Calculated properties

When Sn substituting for In in Hf3Fe2In3 in P31m (1 in 9) is calculated with r2SCAN, the near-Fermi-level density of states (DOS, window half-width ≈ 0.4 eV) is 0.686 states/eV per atom. We ran r²SCAN+rVV10 on a Ga-on-In substitution (GaIn) (site 5 of 6) in monoclinic Al₂In₆P₅Sb₃ in Pm, No. 6 (1/12 substitution) and found that its ΔE_sub is 0.16 eV. We ran r²SCAN+SOC on orthorhombic Pd₃BaGe in Imma, No. 74 and found that its near-Fermi-level density of states (DOS, window half-width ≈ 0.4 eV) is 0.400 states/eV per atom. When a Br-on-P substitution (BrP) in monoclinic La₄GePTe₂ in P2/m, No. 10 (1/4 substitution) is calculated with PBEsol, the ΔE_sub is -0.16 eV. When a neutral As-on-Bi antisite in Pd5BiAs in P4/mmm (28-atom cell, from the pure elements) is calculated with PBEsol, the energy of formation is 0.28 eV. We ran LDA on monoclinic Zr₂Sc₂Se₅S in Pm, No. 6 (remark: doubtful: it includes the strain energy of another functional's geometry) and found that its ΔE_f is -1.62 eV per atom. We ran r2SCAN on a neutral H interstitial defect (Hᵢ) in cubic perovskite VCsF₃ (30-atom cell, μ_i = μ_i(pure element)) and found that its energy of formation is 2.20 eV. When the (110) face of orthorhombic Bi₂Sr₃O in Cmcm, No. 63 (3.8-Å-thick slab) is calculated with PBEsol, the work function φ is 3.72 eV. When a 2D sheet of monoclinic TiZrSe₄ in C2/m, No. 12 (1-layer) is calculated with r²SCAN+D3(BJ), the cleavage energy is 0.39 J/m^2. When the (0001) surface of Cu2Sn3 in R-3c (10.5 Å film) is calculated with LDA, the work function φ is 4.50 eV. When the (001) face of tetragonal UNa₄O₅ in I4/m, No. 87 (9.2-Å-thick slab) is calculated with HISS+SOC, the E_vac − E_VBM is 5.32 eV. We ran r²SCAN0 on a neutral Mg self-interstitial (Mgᵢ) in monoclinic Cd₅MgS₂Te₄ in Cm, No. 8 (supercell of 24 atoms) and found that its calculated largest spacing between adjacent energy levels near the Fermi level is 1.954 eV and its calculated electronic gap between occupied and empty levels is 1.954 eV. We ran r²SCAN+D4 on the (010) face of orthorhombic Cu₂BaTe₂ in Pnma, No. 62 (8.8-Å-thick slab) and found that its calculated E_g is 1.31 eV. When a neutral In vacancy (site 2 of 2) in Au12CuIn3 in Amm2 (32-atom cell) is calculated with HSE06, the near-Fermi-level density of states (DOS, window half-width ≈ 0.4 eV) is 0.262 states/eV per atom. We ran r2SCAN on monoclinic Zn₇S₃Te₃Se in Cm, No. 8 and found that its calculated density is 5.102 g/cm^3, its average distance from each atom to its closest neighbor is 2.422 Å, its lattice parameter along the a axis is 29.13 Å, its unit-cell edge length b is 4.066 Å, its lattice constant c is 5.691 Å and its β angle of the conventional unit cell is 101.3 degrees. We ran HSE06 on B substituting for Zn in Ba2CuZnO4 in P4/mmm (1 in 4) and found that its near-Fermi-level density of states (DOS, window half-width ≈ 0.4 eV) is 0.066 states/eV per atom. We ran r2SCAN on the (110) surface of Cu3AsSe4 in Pmn21 (10.1 Å film) and found that its work function φ is 5.53 eV. When Zr12AlIn5N6 in P-62m is calculated with PBEsol, the volume per atom is 16.9 Å³ per atom. We ran LDA on a 2D sheet of rhombohedral SnGaBiTe in R3m, No. 160 (2 monolayers) and found that its near-Fermi-level density of states (DOS, window half-width ≈ 0.2 eV) is 0.089 states/eV per atom. When a P-on-B substitution (PB) (3-fold site) in tetragonal NiUB₄ in I4/mmm, No. 139 (1/32 substitution) is calculated with LDA (remark: doubtful: it includes the strain energy of another functional's geometry), the ΔE_sub is 0.47 eV. We ran r²SCAN+SOC on the (100) surface of ZrNb2C2 in Immm (4.8 Å film) and found that its near-Fermi-level density of states (DOS, window half-width ≈ 0.2 eV) is 0.717 states/eV per atom. When hexagonal ZrMgSe₂ in P6₃/mmc, No. 194 is calculated with SevenNet-l3i5+D3(BJ) (machine-learned potential), the ΔE_f is -1.26 eV per atom. We ran HSE06 on a Sc-on-Ga substitution (Sc_Ga) in GaV₂C MAX phase (1/8 substitution) and found that its near-Fermi-level density of states (DOS, window half-width ≈ 0.4 eV) is 0.432 states/eV per atom. We ran HSE03+SOC on tetragonal ZnAuPd₂ in P4/mmm, No. 123 and found that its calculated E_g is 0.00 eV. We ran HSE06 on the (010) face of orthorhombic Ca₃SrGe₂ in Pmc2₁, No. 26 (9.0-Å-thick slab) and found that its E_vac − E_VBM is 2.52 eV. When TaNb2WO8 in Imm2 is calculated with PBEsol+DMFT, the highest long-lived on-site d-electron moment in the paramagnetic (PM) phase is 0.176 μB, the highest instantaneous on-site magnetic moment of the d electrons is 1.461 μB and the ratio of the quasiparticle effective mass to the band mass is 1.133. We ran r2SCAN on the (110) face of cubic InAuSb in F4̄3m, No. 216 (4.7-Å-thick slab) and found that its average distance from each atom to its closest neighbor is 2.801 Å, its slab thickness between the outermost nuclei is 2.784 Å and its min. internuclear distance is 2.790 Å. We ran r2SCAN on a neutral Ni interstitial in H6Cu3NiO6Cl2 in R-3m (36-atom cell, from the pure elements) (remark: doubtful) and found that its energy of formation is 0.79 eV. When a Pb-on-vanadium substitution (Pb_V) (7-fold site) in tetragonal V₅Se₄ in I4/m, No. 87 (1/15 substitution) is calculated with vdW-DF2 (remark: doubtful: it includes the strain energy of another functional's geometry), the ΔE_sub is 0.37 eV. When Fe6Co4PdNi in P4mm is calculated with PBEsol, the near-Fermi-level density of states (DOS, window half-width ≈ 0.4 eV) is 0.926 states/eV per atom, the spin polarization near E_F is -64.29 % and the maximum spin magnetic moment on a single atom is 2.855 μB. We ran PBEsol on a neutral O interstitial defect (Oᵢ) in orthorhombic Al₂Mo in Cmcm, No. 63 (aluminum-rich, 36 atoms/cell) and found that its energy of formation is -1.07 eV. When monoclinic Sc₆N₅ in C2/m, No. 12 is calculated with PBEsol, the near-Fermi-level density of states (DOS, window half-width ≈ 0.4 eV) is 0.244 states/eV per atom, the modulus of rigidity (Hill average) is 135.8 GPa, the VRH-averaged elastic modulus E is 323.6 GPa, the ν_H is 0.192, the longitudinal wave velocity of the polycrystalline aggregate is 9.234 km/s and the v_t (polycrystal) is 5.702 km/s.